First-principles data

Ga<sub>5</sub>N<sub>2</sub>P<sub>3</sub> in R3m, No. 160 by PET-MAD-S 1.6+D3(BJ) (machine-learned potential) => c<sub>44</sub> 57.96 GPa, Poisson's ratio (Voigt–Reuss–Hill average) 0.261, empirically estimated Vickers hardness 9.688 GPa, longitudinal sound velocity v<sub>l</sub> (polycrystalline) 6.430 km s⁻¹, polycrystalline transverse sound velocity 3.658 km s⁻¹, elastic Debye temperature θ<sub>D</sub> 477.8 K